Calculations on B on Ga's site next to P on N's site in wurtzite GaN (P63mc) (charge 0) with r2SCAN yield an average Bader charge of 3 N atoms 2.1 Å from the defect center of -1.73 e, an average Bader charge of 3 Ga atoms 2.8 Å from the defect center of 1.43 e, a net Bader charge of one gallium atom located 3.0 Å from the centre of the defect of 1.61 e, a net Bader charge of one nitrogen atom located 3.2 Å from the centre of the defect of -1.61 e, an average Bader charge of 4 Ga atoms 3.2 Å from the defect center of 1.60 e and an average Bader charge of 2 Ga atoms 3.6 Å from the defect center of 1.61 e.
Calculations on an N atom (bonded to N and O) of gaseous nitrous oxide (N2O) (isolated molecule) with r2SCAN on r2SCAN+rVV10 geometries yield a net Bader charge of the nitrogen atom in the ground state of -0.03 e and a Bader charge on N in the core-hole state, including the charge of the hole of -0.32 e.
With r2SCAN on r2SCAN+rVV10 geometries, we obtain for an N atom (in C8H25HfN4; bonded to 2 C and Hf; one of 3 alike) of reacted Hf(NMe2)4 (turned into C8H25HfN4 (with H from the slab, on O)) on β-Si3N4(0001) with 6.0 OH and 6.0 NH per nm² (coverage 0.67 per nm²) (remark: the surface is metastable, as it has a lower form; other products may be lower) a net Bader charge of the nitrogen atom in the ground state of -1.29 e, a Bader charge on N in the core-hole state, including the charge of the hole of -1.19 e, a core-hole-induced increase in the adsorbate's Bader electron count (overestimates CT) of 0.09 and a CLS_max − CLS_min for N 1s over like atoms (initial state) of 0.38 eV.
With r2SCAN on r2SCAN+rVV10 geometries, we obtain for an N atom (in C8H25N4Sn; bonded to 2 C and Sn; accepting an H bond from O) of reacted Sn(NMe2)4 (turned into C8H25N4Sn (with H from the slab, on O)) on amorphous SiO2 with 4.1 OH per nm² (coverage 0.69 per nm²) (remark: one small patch, and a learned potential made the glass; the surface is metastable, as it has a lower form; other products may be lower) a net Bader charge of the nitrogen atom in the ground state of -1.27 e, a Bader charge on N in the core-hole state, including the charge of the hole of -1.19 e and a core-hole-induced increase in the adsorbate's Bader electron count (overestimates CT) of 0.16.
Calculations on an N atom (bonded to 5 Ta at 2.17 to 2.38 Å; in the electrode's outer plane) in a stack of monoclinic HfO2(001) between TaN(001) electrodes with r2SCAN (remark: one small model of the interface; the stack has a lower, rebuilt form) yield a ground-state net Bader charge on the nitrogen atom of -1.72 e.
With r2SCAN, we obtain for an N atom (bonded to 1 Si at 1.74 Å and 4 Ti at 2.13 to 2.51 Å; 0.7 Å outside the electrode's outer plane) in a stack of TiN(001)/a-SiO$_2$/TiN(001) MIM structure with 1.7 added oxygen atoms per nm² (remark: one small model of the interface) a ground-state net Bader charge on the nitrogen atom of -2.05 e.
Calculations on a surface N atom (bonded to 3 H; 2.8 Å above the adsorbate-free surface's top heavy atom) beside reacted HF (split into F (on Al) and H (on N)) on AlN(0001) surface with 3/4 of the topmost Al atoms terminated by NH$_2$ and the remaining 1/4 by NH$_3$ (coverage 1.00 per nm²) with r2SCAN on r2SCAN+rVV10 geometries (remark: the slab has an unscreened polarization field; other products may be lower) yield a net Bader charge of the nitrogen atom in the ground state of -1.23 e and a Bader charge on N in the core-hole state, including the charge of the hole of -1.23 e.
Calculations on one N atom captured by the Pd monovacancy in Pd$_2$Si (P$\bar{6}$2m) (the lowest of the inequivalent Pd sites, N next to 2 Si) with r2SCAN yield a Bader charge on N of -1.80 e and a nitrogen atomic volume V from Bader partitioning of 13.0 Å^3.
With r2SCAN, we obtain for N$_{\mathrm{i}}$ diffusion in TiAl$_3$ (I4/mmm) (at the highest saddle for diffusion in three dimensions, N next to 3 Al and 1 Ti) a Bader charge on N of -2.37 e and a nitrogen atomic volume V from Bader partitioning of 14.7 Å^3.
With r2SCAN on r2SCAN+rVV10 geometries, we obtain for a surface N atom (bonded to 2 H and Si, and to Si of the adsorbate; donating an H bond to N; 0.1 Å below the adsorbate-free surface's top heavy atom) beside intact adsorbed SiHCl3 on Si(100)-(2×1), with one NH2 and one H on each dimer, and every NH2 on the same side of the row (coverage 0.85 per nm²) a net Bader charge of the nitrogen atom in the ground state of -1.69 e and a Bader charge on N in the core-hole state, including the charge of the hole of -1.47 e.
Calculations on an N atom (bonded to 2 C and Zr, and to Ru of the surface) of intact adsorbed ZrCp(NMe2)3 on Ru(0001) with a quarter monolayer of atomic oxygen adsorbed at hcp hollows in a (2×2) arrangement (coverage 0.99 per nm²) with r2SCAN on r2SCAN+rVV10 geometries yield a net Bader charge of the nitrogen atom in the ground state of -1.15 e, a Bader charge on N in the core-hole state, including the charge of the hole of -1.17 e and a core-hole-induced increase in the adsorbate's Bader electron count (overestimates CT) of 0.62.
With r2SCAN on r2SCAN+rVV10 geometries, we obtain for an N atom (bonded to 2 C and Hf; accepting an H bond from O) of intact adsorbed HfCp(NMe2)3 on OH-terminated amorphous HfO$_2$ (6.7 OH nm⁻²) (coverage 0.84 per nm²) (remark: one small patch, and a learned potential made the glass; at best metastable, as a reacted form is lower; a bond of the surface opens) a net Bader charge of the nitrogen atom in the ground state of -1.27 e, a Bader charge on N in the core-hole state, including the charge of the hole of -1.20 e and a core-hole-induced increase in the adsorbate's Bader electron count (overestimates CT) of 0.13.
Calculations on an N atom (bonded to H and 2 C) of intact adsorbed imidazole on bare (100) face of TiN (coverage 0.86 per nm²) with r2SCAN on r2SCAN+rVV10 geometries (remark: the hole is probably overscreened in this small cell; a charge-transfer final state, so the main line may lie higher) yield a Bader charge on N in the core-hole state, including the charge of the hole of -1.26 e and a core-hole-induced increase in the adsorbate's Bader electron count (overestimates CT) of 1.04.
Calculations on an N atom (bonded to 2 C and Si, and to Al of the surface) of intact adsorbed SiMe2(NMe2)2 on OH-terminated amorphous Al$_2$O$_3$ (7.2 OH nm⁻²) (coverage 0.90 per nm²) with r2SCAN on r2SCAN+rVV10 geometries (remark: one small patch, and a learned potential made the glass; the surface is metastable, as it has a lower form) yield a net Bader charge of the nitrogen atom in the ground state of -1.53 e, a Bader charge on N in the core-hole state, including the charge of the hole of -1.33 e and a core-hole-induced increase in the adsorbate's Bader electron count (overestimates CT) of 0.12.
Calculations on decohesion at a (111) layer of interstitial nitrogen atoms in Rh (Fm$\bar{3}$m) (4.0 N per nm² or 1 per 4 primitive cells of the plane, neutral cell, cut between atomic planes 2.19 Å apart, with N in the crystal before cleaving) with r2SCAN yield a Bader charge on N of -0.90 e, a shortest nitrogen-rhodium distance of 2.005 Å and a dilation normal to the plane of the sheet of 0.24 Å.
With r2SCAN, we obtain for a vacancy–C defect pair (V$_{\mathrm{O}}$–C$_{\mathrm{N}}$) in Si$_2$N$_2$O (Cmc2$_1$) (charge +1) a net Bader charge of one nitrogen atom located 3.5 Å from the centre of the defect of -2.31 e, a net Bader charge of one silicon atom located 3.5 Å from the centre of the defect of 2.95 e, a net Bader charge of one nitrogen atom located 3.8 Å from the centre of the defect of -2.28 e, a net Bader charge of one oxygen atom located 3.9 Å from the centre of the defect of -1.64 e, a net Bader charge of one oxygen atom located 4.0 Å from the centre of the defect of -1.64 e and a net Bader charge of one nitrogen atom located 4.0 Å from the centre of the defect of -2.29 e.
Calculations on N trapped at a vacancy of Al in RuAl (Pm-3m) (N next to 1 Al and 4 Ru, one Ru atom moved from its own site to a site of Al) with r2SCAN yield a Bader charge on N of -1.31 e and a nitrogen atomic volume V from Bader partitioning of 9.4 Å^3.
Calculations on an N atom (in C6H18HfN3; bonded to 2 C and Hf; one of 2 alike) of the adsorbed product of the step O-H* + Hf(NMe2)4 → O-Hf(NMe2)3* + HNMe2 on OH-terminated amorphous InGaZnO$_4$ (6.9 OH nm⁻²) (coverage 0.86 per nm²) with r2SCAN on r2SCAN+rVV10 geometries (remark: one small patch, and a learned potential made the glass; the surface is metastable, as it has a lower form; the product may have lower forms) yield a net Bader charge of the nitrogen atom in the ground state of -1.30 e, a Bader charge on N in the core-hole state, including the charge of the hole of -1.21 e, a core-hole-induced increase in the adsorbate's Bader electron count (overestimates CT) of 0.18 and a CLS_max − CLS_min for N 1s over like atoms (initial state) of 0.11 eV.
With r2SCAN, we obtain for a Sn–N defect pair (Sn$_{\mathrm{Ge}}$–N$_{\mathrm{Ge}}$) in diamond-cubic Ge (at the measured lattice, charge +1, atom: N with 3 Ge at 2.09 to 2.10 Å and 1 Sn at 2.29 Å, part of the defect) a net Bader charge on N in the ground state of -1.34 e.
With r2SCAN on r2SCAN+rVV10 geometries, we obtain for an N atom (in C6H18N3Ti; bonded to 2 C and Ti, and to W of the surface; one of 2 alike) of the adsorbed product of the step Ti(NMe2)4 → Ti(NMe2)3* + NMe2* on bare W(110) surface (coverage 0.88 per nm²) (remark: the product may have lower forms) a net Bader charge of the nitrogen atom in the ground state of -1.28 e, a Bader charge on N in the core-hole state, including the charge of the hole of -1.21 e and a core-hole-induced increase in the adsorbate's Bader electron count (overestimates CT) of 0.66.
Calculations on an N atom (in C8H26N4Zr; bonded to H, 2 C and Zr; donating an H bond to O; one of 2 alike) of reacted Zr(NMe2)4 (turned into C8H26N4Zr (with H2 from the slab, on O)) on (0001)-oriented 4H-SiC with a single OH attached to every outermost silicon atom (coverage 1.02 per nm²) with r2SCAN on r2SCAN+rVV10 geometries (remark: an idealized termination; other products may be lower) yield a net Bader charge of the nitrogen atom in the ground state of -1.24 e, a Bader charge on N in the core-hole state, including the charge of the hole of -1.23 e, a core-hole-induced increase in the adsorbate's Bader electron count (overestimates CT) of 0.13 and a CLS_max − CLS_min for N 1s over like atoms (initial state) of 0.24 eV.
Calculations on an N atom (bonded to 2 C and Hf, and to Ir of the surface; one of 2 alike) of intact adsorbed Hf(NMe2)4 on bare Ir(111) surface (coverage 0.98 per nm²) with r2SCAN on r2SCAN+rVV10 geometries yield a net Bader charge of the nitrogen atom in the ground state of -1.15 e, a Bader charge on N in the core-hole state, including the charge of the hole of -1.15 e and a core-hole-induced increase in the adsorbate's Bader electron count (overestimates CT) of 0.66.
With r2SCAN, we obtain for N on O's site next to interstitial H in cubic Y2O3 (Ia-3) (charge 0, atom: N with 1 H at 1.03 Å, 4 Y at 2.31 to 2.39 Å and 1 O at 2.96 Å, part of the defect) a net Bader charge on N in the ground state of -1.73 e.
Calculations on an N atom (in C6H18HfN3; bonded to 2 C and Hf) of the adsorbed product of the step Hf(NMe2)4 → Hf(NMe2)3* + NMe2* on bare wurtzite ZnO(10-10) (coverage 0.75 per nm²) with r2SCAN on r2SCAN+rVV10 geometries (remark: the product may have lower forms) yield a net Bader charge of the nitrogen atom in the ground state of -1.29 e, a Bader charge on N in the core-hole state, including the charge of the hole of -1.20 e and a core-hole-induced increase in the adsorbate's Bader electron count (overestimates CT) of 0.26.
With r2SCAN, we obtain for one N atom captured by the Al monovacancy in PtAl$_2$ (Fm$\bar{3}$m) (N next to 4 Al, one Pt atom moved from its own site to a site of Al) a Bader charge on N of -2.36 e and a nitrogen atomic volume V from Bader partitioning of 17.6 Å^3.
Calculations on an N atom (bonded to 5 Ti at 2.01 to 2.40 Å and 1 La at 3.01 Å; bonded to the added La; in the electrode's outer plane) at La on Zr's site (2.8 Å into the monoclinic ZrO2(010) from the electrode's outer plane) in a stack of monoclinic ZrO$_2$(010) sandwiched between TiN(001) electrodes with an excess of 5.5 O atoms/nm² with r2SCAN (remark: one small model of the interface; includes a wider rearrangement of the stack) yield a ground-state net Bader charge on the nitrogen atom of -1.65 e.
With r2SCAN on r2SCAN+rVV10 geometries, we obtain for an N atom (in C8H21N2Si; bonded to H, C and Si, and to Si of the surface) of reacted SiH2(NHtBu)2 (split into C8H21N2Si (on Co and Si) and H (on Co and Si)) on bare CoSi2(111), ending in a Si-Co-Si trilayer (coverage 0.91 per nm²) (remark: other products may be lower) a net Bader charge of the nitrogen atom in the ground state of -1.62 e, a Bader charge on N in the core-hole state, including the charge of the hole of -1.44 e and a core-hole-induced increase in the adsorbate's Bader electron count (overestimates CT) of 0.53.
With r2SCAN, we obtain for interstitial N in Cu (Fm-3m) (108-site supercell) a Bader charge on N of -1.20 e, a shortest nitrogen-copper distance of 1.92 Å, a nearest-neighbour coordination of nitrogen of 6, a defect relaxation volume of 10.0 Å^3 and an isotropic elastic dipole P$_{iso}$ of 10.2 eV.
Calculations on an N atom (bonded to 4 Mo of the surface) of adsorbed atomic N on Mo(110), with half a layer of O in threefold hollows (2×1) (coverage 0.89 per nm²) with r2SCAN on r2SCAN+rVV10 geometries yield a net Bader charge of the nitrogen atom in the ground state of -1.31 e, a Bader charge on N in the core-hole state, including the charge of the hole of -1.21 e and a core-hole-induced increase in the adsorbate's Bader electron count (overestimates CT) of 0.90.
With r2SCAN, we obtain for C on B's site next to O on N's site in BN (F-43m) (charge 0) an average Bader charge of 3 N atoms 2.0 Å from the defect center of -1.92 e, an average Bader charge of 3 B atoms 2.0 Å from the defect center of 2.24 e, an average Bader charge of 2 N atoms 2.7 Å from the defect center of -2.20 e, an average Bader charge of 3 B atoms 3.2 Å from the defect center of 2.20 e and an average Bader charge of 3 N atoms 3.3 Å from the defect center of -2.20 e.